Computed values

Q: What does rVV10 give for Ta₅Te₂ [I4/mmm, #139]?
A: The K0 is 68 GPa.

Task: estimate the DFT-PBEsol result for Cr2Mn3Al [P4/mmm].
Answer: K0 252 GPa

Task: estimate the DFT-HSE06 result for Ba₂UNiO₆ [Fm3̄m, #225].
Answer: K0 123 GPa

Q: What does PET-OMat-S (machine-learned potential) give for Cu₂Co₂TiSnSe₈ [C2/m, #12]?
A: The K0 is 73 GPa.

Task: estimate the EAM (force field) result for Ni₅Co₆ [C2/m, #12].
Answer: K0 179 GPa

Q: What does DFT-PBEsol give for YPtAg2 [I4/mmm]?
A: The K0 is 122 GPa.

Q: What does DFT-PBEsol give for RbTl2ClBr2 [Cm]?
A: The K0 is 19 GPa.

Q: What does PET-OMAD-S (machine-learned potential) give for Sn5Se5S [C2/m]?
A: The K0 is 44 GPa.

Task: estimate the DFT-PBEsol result for CaZnPH [R-3m].
Answer: K0 66 GPa

Q: What does EAM (force field) give for Au3Ag2 [P4/m]?
A: The K0 is 144 GPa.

Q: What does PET-OMAD-S (machine-learned potential) give for Y₅InAl₄ [P4/mmm, #123]?
A: The K0 is 60 GPa.

Task: estimate the DFT-PBEsol result for Pb₂Sn₂SeTe₃ [R3̄m, #166].
Answer: K0 48 GPa

Q: What does PET-OMat-S (machine-learned potential) give for Ta₂Nb₂As₃P₅ [P1, #1]?
A: The K0 is 129 GPa.

Q: What does PET-OMat-S (machine-learned potential) give for Sc₄HfZr₃Ir₄Co₄ [P4̄3m, #215]?
A: The K0 is 149 GPa.

Task: estimate the DFT-r2SCAN result for Y₆TaNbO₁₄ [C2, #5].
Answer: K0 147 GPa

Q: What does PET-OMat-S (machine-learned potential) give for Ti₅VRh₆ [Immm, #71]?
A: The K0 is 188 GPa.

Q: What does DFT-HSE06 give for half-Heusler TiNiGe [F4̄3m, #216]?
A: The K0 is 164 GPa.

Task: estimate the SevenNet-0 (machine-learned potential) result for Ba₈N₄BrClI₂ [P2/m, #10].
Answer: K0 37 GPa

Q: What does SevenNet-l3i5 (machine-learned potential) give for MnCoAlB2 [Amm2]?
A: The K0 is 256 GPa.

Task: estimate the rVV10 result for PtSnNb₂S₈ [Pm, #6].
Answer: K0 43 GPa

Task: estimate the DFT-HSE06 result for Hf3Sc3Ru4Ga2 [I4/mmm].
Answer: K0 150 GPa

Q: What does PET-OMat-S (machine-learned potential) give for MgMnIn4Se3S5 [Cm]?
A: The K0 is 57 GPa.

Q: What does PET-OMat-S (machine-learned potential) give for Si5GeC4 [Imm2]?
A: The K0 is 164 GPa.

Q: What does PET-OMAD-S (machine-learned potential) give for CuPtSb [F4̄3m, #216]?
A: The K0 is 124 GPa.